Li2NiSi (No. 131), spin-orbit: if heavy; phonons alone in r2SCAN, at 300 K; phonon-limited resistivity at 300 K: 12.16 μΩ cm; mean free path of electrons at 300 K in r2SCAN, with any correction for spin-orbit coupling: 16.5 nm
CuBe4Al (No. 216), spin-orbit: if heavy; phonons alone in r2SCAN, at 300 K; phonon-limited resistivity at 300 K: 8.31 μΩ cm; mean free path of electrons at 300 K in r2SCAN, with any correction for spin-orbit coupling: 24.3 nm
CaIrSi (Pnma), spin-orbit: if heavy; the Boltzmann equation for a metal (on r2SCAN's electron-phonon coupling, with PBEsol's spin-orbit correction); phonon-limited resistivity at 300 K: 42.04 μΩ cm; phonon-limited resistivity at 300 K along the best direction in r2SCAN, with any correction for spin-orbit coupling: 25.97 μΩ cm; ratio of the highest to the lowest resistivity by direction in r2SCAN, with any correction for spin-orbit coupling: 3.22; mean free path of electrons at 300 K: 5.5 nm; Drude lifetime of the electrons at 300 K in r2SCAN, with any correction for spin-orbit coupling: 12.7 fs; resistivity at 300 K of a square wire 8 nm wide in r2SCAN, with any correction for spin-orbit coupling: 36.0 μΩ cm
HfAl3 (No. 139), spin-orbit: if heavy; the Boltzmann equation for a metal (on r2SCAN's electron-phonon coupling, with PBEsol's spin-orbit correction); phonon-limited resistivity at 300 K: 13.93 μΩ cm; phonon-limited resistivity at 300 K along the best direction in r2SCAN, with any correction for spin-orbit coupling: 11.23 μΩ cm; ratio of the highest to the lowest resistivity by direction in r2SCAN, with any correction for spin-orbit coupling: 2.38; mean free path of electrons at 300 K in r2SCAN, with any correction for spin-orbit coupling: 14.4 nm; Drude lifetime of the electrons at 300 K in r2SCAN, with any correction for spin-orbit coupling: 17.7 fs; resistivity at 300 K of a square wire 8 nm wide in r2SCAN, with any correction for spin-orbit coupling: 29.5 μΩ cm